Ag(111) (clean surface), ordered monolayer of the phosphonic acid C10H6F17O3P (R-PO(OH)2 → RPO3* + H2, R = 1H,1H,2H,2H-perfluorodecyl), 1-molecule cell, 2.32 molecules/nm² | optB88-vdW on rev-vdW-DF2 geometries (remark: this kind of calculation missed its lab check; such changes were mostly too negative; noisy by about 0.05 eV) | work function shift relative to the uncoated surface: 1.82 eV
indium gallium oxide (amorphous, 1 In per 5 Ga), O atom (bonded to 3 Ga at 1.85 to 1.87 Å) (the lower in coupling of 2 such), quenched sample no. 3, free of defects | HSE06 on r2SCAN geometries (remark: such values missed their lab check; a learned potential made the glass) | NQCC C_Q for ¹⁷O: -3.81 MHz
Si(001)-(2×1), bare except at the reaction site, reaction SiCl2* → SiCl* + Cl* (decomposition of an adsorbed fragment; the group's Cl moves to a surface Si atom that is bonded to its site) bridging neighbouring atoms of two dimers in one row (Si and Si), surface cell area 2.36 nm² | transition-state theory on r2SCAN+rVV10 (remark: this method missed its lab check on barriers; a state with two lone dangling bonds may have a lower, spin-polarized form) | log10 of the rate constant in s⁻¹ at 400 °C: 8.2 | log10 of the rate constant in s⁻¹ at 600 °C: 9.2 | log10 of the rate constant in s⁻¹ at 800 °C: 9.8 | log10 of the rate constant in s⁻¹ at 1000 °C: 10.3
bare C54-TiSi2(001), Cl atom (bonded to Ti of the surface; one of 2 alike) of reacted MoOCl4 (split into Cl2Mo (on Si and Ti), O (on Si and Ti) and 2 × Cl (on Ti)), coverage 0.64 per nm² | r2SCAN+rVV10 (remark: the thin slab distorts; the surface is metastable, as it has a lower form; other products may be lower) | bond length between adsorbate Cl and surface Ti: 2.26 Å | height z (z = 0 at the top heavy atom of the adsorbate-free surface): 2.4 Å
a bilayer of α-In2Se3-type Ga2Te3 (fourfold side up) on α-In2Se3-type Ga2Te3 (fourfold side down) in AbBcA CaBbC stacking, sites lettered from the bottom, anions in capitals | rev-vdW-DF2 (remark: not checked against measurements; rough, as the gap is nearly or fully closed; a layer's own planes slip at some shifts, so it may keep its form only by symmetry) | interlayer shear frequency ωS in the rigid-layer model: 12.1 1/cm | wavenumber of the rigid-layer breathing mode: 21.5 1/cm
the aqueous oxidation of the Ge-Si bond of Ge(OH)3-SiH3 (a cluster model of SiGe) by H2O2 with HF, 3 further explicit waters, etchant at 1 mol/L, its parts already together, multistep oxidation | PBE0-D3(BJ)/SMD//B3LYP-D4 (remark: this method missed its lab check; in ωB97M-V/SMD it lies below a neighboring minimum, so is no barrier from that side) | Gibbs free energy change at 25 °C from the separated reactants to the third transition state (2 H transfers): 11.1 kJ mol⁻¹
gaseous Co(CO)(NO)(CNMe), name: carbonyl(methyl isocyanide)(nitrosyl)cobalt | PBE0-D3(BJ)//ωB97X-D3(BJ) (remark: not checked against measurements) | electron affinity at the fixed neutral geometry: 0.53 eV
2H-WS2 in P63/mmc, C on S's site next to C on S's site, 2H polytype, at the measured lattice, charge 0, D3h symmetry, local vibrational mode: the highest of 5, shared by the defect's C and C, 2-fold degenerate | HSE06 | harmonic vibrational frequency: 731 1/cm